{"compound": "a single Nb adatom at an A step (with a square microfacet) of Re(0001)", "method": "transition-state theory on r2SCAN+rVV10", "remark": "this method missed its lab check on barriers; the prefactor is assumed, and may be tenfold off", "single-path rate of adatom descent at the step via atomic exchange at 25 °C [s⁻¹]": 150, "single-path rate of adatom descent at the step via atomic exchange at 100 °C [s⁻¹]": 17000, "single-path rate of adatom descent at the step via atomic exchange at 250 °C [s⁻¹]": 3.8e+06, "single-path rate of adatom descent at the step via atomic exchange at 400 °C [s⁻¹]": 7.5e+07}
{"compound": "Pd adatom at a close-packed Mo(110) step", "method": "transition-state theory on PBEsol with r2SCAN+rVV10's prefactor", "remark": "the same calculation in r2SCAN+rVV10 missed its lab check on barriers; the prefactor is assumed, and may be tenfold off", "single-path rate of adatom descent at the step via atomic exchange at 25 °C [s⁻¹]": 2.7e-06, "single-path rate of adatom descent at the step via atomic exchange at 100 °C [s⁻¹]": 0.0099, "single-path rate of adatom descent at the step via atomic exchange at 250 °C [s⁻¹]": 110, "single-path rate of adatom descent at the step via atomic exchange at 400 °C [s⁻¹]": 20000}